Simulation summary

When gold on the silver site (Au_Ag) in Sr₄Ag (R-3m) (1-in-7 replacement) is calculated with DFT-PBEsol, the unit-cell parameter a is 8.710 Å, the lattice parameter c is 10.65 Å, the mean dopant–neighbour distance over the 6 closest atoms is 3.040 Å and the relative variation of the volume per atom is -0.439 %.
When BaRhAg2In4 (R-3m) is calculated with DFT-r2SCAN, the unit-cell parameter a is 4.640 Å, the lattice parameter c is 31.37 Å, the volumetric mass density is 7.796 g/cm^3, the mean nearest-neighbour distance is 2.908 Å and the shortest interatomic distance is 2.800 Å.
We ran DFT-r2SCAN on O substituting for N (next to 2 Hf and 4 Zr) in Hf2Zr2N3 (P-1) (1 in 12) and found that its unit-cell parameter a is 3.248 Å, its unit-cell parameter b is 5.533 Å, its lattice parameter c is 5.630 Å, its mean dopant–neighbour distance over the 6 closest atoms is 2.322 Å and its relative variation of the volume per atom is -0.071 %.
When LaCoSb₂ (P4/nmm) is calculated with DFT-r2SCAN, the unit-cell parameter a is 4.430 Å and the lattice parameter c is 10.08 Å.
We ran DFT-PBEsol on NiB2VO6 (R-3) (remark: not the ground state) and found that its unit-cell parameter a is 4.575 Å and its lattice parameter c is 14.13 Å.
When zinc on the aluminum site (Zn_Al) in ScCu₄Al (F-43m) (1-in-4 replacement) is calculated with DFT-r2SCAN, the unit-cell parameter a is 6.886 Å, the mean dopant–neighbour distance over the 16 closest atoms is 2.879 Å and the relative variation of the volume per atom is -0.273 %.
When CsKPdH₂ (I4mm) is calculated with DFT-HSE06, the unit-cell parameter a is 4.319 Å, the lattice parameter c is 13.62 Å, the volumetric mass density is 3.664 g/cm^3, the mean nearest-neighbour distance is 2.241 Å and the shortest interatomic distance is 1.685 Å.
We ran DFT-r2SCAN on Co₂ZnGe (P4/mmm) and found that its unit-cell parameter a is 2.845 Å and its lattice parameter c is 5.673 Å.